| Formula | System | Functional | Remark | XPS chemical shift ΔE_b of the Zn 2p level relative to its mean in the defect-free film [eV] |
|---|---|---|---|---|
| amorphous 4:1:1 indium-gallium-zinc oxide | Zn atom (neighbours O at 1.93, 1.95 and 2.07 Å; H at 1.68 Å; nearest metal Ga at 3.03 Å; 1.68 Å from the defect) at an O vacancy holding one H (charge -1; as H on metal; the missing O was bonded to 2 In, 1 Ga and 1 Zn; nearest metals In at 1.7 Å, Ga at 1.8 Å, Zn at 2.3 Å, In at 2.5 Å and Zn at 3.8 Å) | LAK ΔSCF on r²SCAN geometries | not checked against measurements; a learned potential made the glass; metals trap two of the electrons, and in HSE06 such forms are almost never as stable as charge +1; without the cell's charged background, about 0.2 eV higher per unit of positive charge | -0.40 |
| amorphous ternary oxide containing gallium and zinc in a mole ratio of 1 to 5 | Zn atom (with a share of the trapped electrons; neighbours O at 1.93 and 1.96 Å; H at 2.05 Å; nearest metal Zn at 2.35 Å; 1.82 Å from the defect) at an O vacancy with one H 2.6 Å away (charge -1; as H on metal; the missing O was bonded to 1 Ga and 2 Zn; the metals nearest to the vacant site are Zn at 1.4 Å, Zn at 1.5 Å, Zn at 1.8 Å, Ga at 2.5 Å and Zn at 2.9 Å) | r²SCAN ΔSCF | not checked against measurements; a learned potential made the glass; it may ionize in a larger cell; metals trap two of the electrons, and in HSE06 such forms are almost never as stable as charge +1; without the cell's charged background, about 0.2 eV higher per unit of positive charge | 0.29 |